Calculated properties

α-cristobalite SiO₂(101) with 4.9 Q³ silanols/nm², surface O atom (bonded to Si, and to Hf of the adsorbate; 0.3 Å below the adsorbate-free surface's top heavy atom) beside the adsorbed product of the step O-Hf(NEt2)3* + H2S → O-Hf(NEt2)2(SH)* + HNEt2 (earlier: Hf(NEt2)4 binds at O-H and loses NEt2 as HNEt2), 0.61 nm⁻² coverage by r2SCAN on r2SCAN+rVV10 geometries (remark: the product may have lower forms) => ground-state q_Bader(O) -1.48 e, O Bader charge (core-hole state, incl. hole charge) -0.84 e
4-layer stack of MoSi2N4 in AbBcBbA CaAbAaC AbBcBbA BcCaCcB stacking, anion positions in capital letters, lowest atomic plane first by optB86b-vdW (remark: not checked against measurements; this method probably binds layers somewhat too strongly) => areal binding energy per interlayer interface 26.88 meV/Å^2
niobium nitride (P6̄m2, no. 187), Be in an interstitial position (Beᵢ) by r2SCAN (remark: not checked against measurements) => solution energy of Be relative to bulk Be 2.15 eV
amorphous In-Ga oxide (In:Ga = 1:5), O atom (bonded to 1 In and 2 Ga; to 1 In and 3 Ga without the defect; 3.32 Å from the defect) at an O vacancy (charge +2; the missing O was bonded to 3 Ga; nearest metals Ga at 2.1 Å, Ga at 2.3 Å, Ga at 2.7 Å, Ga at 2.7 Å and Ga at 3.8 Å) by r2SCAN (remark: not checked against measurements; a learned potential made the glass; without the cell's charged background, about 0.2 eV higher per unit of positive charge; with the core hole its sign may differ) => initial-state O 1s binding energy relative to the average for oxygen in the defect-free film -0.21 eV, O 1s BE shift (initial state only, same atom, defective minus pristine) -0.33 eV
H-Ge(111) surface with each top Ge atom singly terminated, etch step (*Ge)GeH2F → *GeF + GeH2(g) (GeH2 leaving), lateral cell size: 1.25 nm² by HSE06-D3(BJ)//r2SCAN+rVV10 (remark: its k-points omit Γ, so the gap may be too wide; the saddle covers only part of the step) => calculated thin-slab bandgap (transition state, surface states included) 1.78 eV
β-Si3N4(0001) with 6.0 NH2 and 6.0 NH per nm², reaction N-H* + Ti(OMe)4 → N-Ti(OMe)3* + MeOH (first ligand exchange), 1.50 nm² cell by HSE06-D3(BJ)//r2SCAN+rVV10 => energy of the slab's lowest unoccupied state relative to the vacuum level after reaction and removal of any gas-phase product -1.16 eV
polar Pca2₁ phase of Hf₀.₂₅Zr₀.₇₅O₂ with 6.25 cat.% Ti, σ = 0, single SQS configuration, Zr₂₃Hf₇Ti₂O₆₄ by r2SCAN (remark: not checked against measurements) => average high-frequency dielectric constant ε_∞ 5.06
platinum dialuminide (Fm3̄m, no. 225), Cl interstitial migration, ground state Cl on a Pt site with the Pt atom pushed out, 1 bar Cl₂, dilute limit, no compound formation by PBEsol + harmonic transition-state theory on rescaled r2SCAN geometries and vibrations (remark: not checked against measurements; the lowest interstitial has a host atom off its site, which may take a high barrier to reach; in the undisturbed crystal it would dissolve less, bind to vacancies much more strongly and perhaps move faster; an unconverged hop may be higher; reaching this path from the most stable site may cost more) => log10 P (permeability in atoms/m/s, T = 100 °C) -15.1, log10 P (permeability in atoms/m/s, T = 400 °C) -0.2, log10 P (permeability in atoms/m/s, T = 800 °C) 6.8
otherwise H-covered Si(111), band of the Ge-H stretch of GeH bonded to three Si (one mode per cell) at the reacting site before the step Cl* + H* → HCl(g) (at two neighbouring top atoms (Ge-Cl and Ge-H)), 1.2 nm² cell by PBEsol (remark: not checked against measurements) => IR intensity per cell with the field normal to the surface 12 km/mol
amorphous multicomponent oxide with In, Ga and Zn cations in a mole ratio of 4:1:1, Ga atom (bonded to 5 O at 1.83 to 2.14 Å), pristine structure from quench run 7 by HSE06 on r2SCAN geometries (remark: such values missed their lab check; a learned potential made the glass) => ⁷¹Ga C_Q -15.6 MHz
near-interface V_Ge at SiO₂/relaxed Si₀.₂₅Ge₀.₇₅(001), 6.1 angstroms inside the Si₀.₂₅Ge₀.₇₅ from interface 2, at a site with 3 Ge and 1 Si bonds by HSE06 (remark: one site in one model; shallow levels aren't counted; a nearby site is lower; a lower state of another sort isn't counted) => q(E_F = E_VBM), Si₀.₂₅Ge₀.₇₅ 0.00 e, stable charge state for the Fermi level at the Si₀.₂₅Ge₀.₇₅ conduction band minimum -3 e
amorphous In-Zn-O with In:Zn = 2:1, O atom (bonded to 3 In at 2.08 to 2.14 Å), pristine structure from quench run 7 by HSE06 on r2SCAN geometries (remark: such values missed their lab check; a learned potential made the glass) => NQCC C_Q for ¹⁷O 5.07 MHz
clean InP(110), reaction CBr4(g) → CBr3* + Br* (dissociative adsorption; CBr3 goes to the P atom and Br to the In atom) at two top atoms that face each other across a trough (bare In and bare P), 1.47 nm² cell by HSE06-D3(BJ)//r2SCAN+rVV10 (remark: r2SCAN+rVV10 missed its lab check on barriers; other bonds change too) => reverse barrier (largest rise from a minimum to a saddle) 2.07 eV
amorphous Ga-Zn oxide (Ga:Zn = 1:1), Ga atom (bonded to 4 O; 3.46 Å from the defect) at an O vacancy (charge 0; the missing O was bonded to 1 Ga and 3 Zn; nearest metals Zn at 1.4 Å, Zn at 1.8 Å, Zn at 2.1 Å, Ga at 2.2 Å and Ga at 3.5 Å) by LAK on r2SCAN geometries (remark: such values missed their lab check; a learned potential made the glass) => ⁷¹Ga C_Q 16.1 MHz
wurtzite GaN (P63mc), B on Ga's site next to interstitial N, charge +1, Cs symmetry, local vibrational mode: the 6th highest of 8, in a phonon gap by r2SCAN (remark: its lab check passed, but had no case like this) => Δω_harm (¹⁴N → ¹⁵N at the defect N) -1.1 1/cm, isotopic shift Δν in the harmonic approximation (¹⁰B relative to ¹¹B at the B atom of the defect) 3.1 1/cm
extra Ni atom in low-density amorphous SiO₂, total charge -1, E_F halfway between the band edges, sample mean over cells with the metal at each cell's lowest-energy site by r2SCAN+rVV10 on r2SCAN geometries (remark: not checked against measurements; the glass is a bond-switching model) => solution energy relative to bulk Ni 4.93 eV, insertion energy relative to an isolated Ni atom 0.09 eV
wurtzite AlN with Ca on 16.7% of the cation sites and Si on 16.7% of the cation sites, (0001) film at +2% biaxial strain, one quasi-random Al32Ca8Si8N48 cell, lowest unconstrained path found for polarization reversal in 48 formula units by r2SCAN (remark: not checked against measurements) => ferroelectric switching barrier 65.7 meV per formula unit
Si on Al's site near the interface of Al2O3 on Si(001), 7.1 Å deep in a-Al₂O₃ on the lower Si(001) face, interface 2, 5 O neighbours by HSE06 (remark: one site in one model; shallow levels aren't counted; includes a wider rearrangement of the stack) => stable charge state throughout the Si band gap 1 e
bare (010) facet of the β polymorph of Ga₂O₃, ordered monolayer of the phosphonic acid C4H11O3P (R-PO(OH)2 → RPO3H* + H*, R = butyl, H* on a surface anion), 2-molecule cell, 2.91 molecules/nm² by rev-vdW-DF2 (remark: not checked against measurements; the uncoated surface has a lower, rebuilt form; protons moved, so the layer isn't quite the equation's product; includes a rearrangement of the surface) => average reaction energy per adsorbate (uncoated surface and gas as reference, negative = favourable) -4.00 eV, grafting energy per unit area from the vapour onto the ungrafted surface (negative = favourable) -11.6 eV/nm²
tetragonal (P42/nmc) HfO₂:Ho with Ho at a cation-site fraction of 12.5% and compensating V_O at an O-site fraction of 3.12%, σ = 0, single SQS configuration, Hf₂₈Ho₄O₆₂ by LDA (remark: not checked against measurements; the tetragonal cell is distorted, and is tetragonal only on average; 4f levels left out) => calculated band-gap energy (counting any defect levels) 4.27 eV
baddeleyite (zirconia), Ga–Sc defect pair (Ga_Zr–Sc_Zr), charge -1, spin 1/2, about C1 symmetry, nucleus: Zr with 7 O at 2.05 to 2.29 Å, 4.75 Å from the atom with the most spin by PBEsol on HSE06 geometries (remark: this charge is never the stable one) => quadrupole interaction constant eQV_zz/h for zirconium-91 -27.3 MHz, site spin magnetisation (Voronoi-cell integration) 0.001 electrons
aq. reaction forming Mo(O)₂(OH)(NH₂) plus Mo(O)₂F(OH) from HF plus Mo(O)₂(OH)(NHMo(O)₂(OH)), 1 M undissociated species in pure water, implicit solvent only by ωB97M-V/C-PCM//B3LYP-D4 (remark: checked against only a few measurements) => reaction Gibbs energy Δ_rG at 25 °C -75.8 kJ/mol
α-alumina, Ru in an interstitial position (Ruᵢ), q = +3, S = 1/2, approximately C1 symmetry by r2SCAN on HSE06 geometries => total net spin on aluminum atoms 0.01 electrons, total net spin on oxygen atoms 0.21 electrons, total net spin on ruthenium atoms 0.78 electrons
clean Mo(110), band of the antisymmetric deformation of CH3 bonded to three Mo (the higher in wavenumber of 2 such; one mode per cell) at the reacting site after the step Pt(MeCp)Me3 → Pt(MeCp)Me2* + Me*, slab model with a cell area of 1.1 nm² by r2SCAN+rVV10 (remark: not checked against measurements; other bonds also changed, which the equation doesn't show; the product may have lower forms) => IR intensity per cell with the field normal to the surface 0.0 km/mol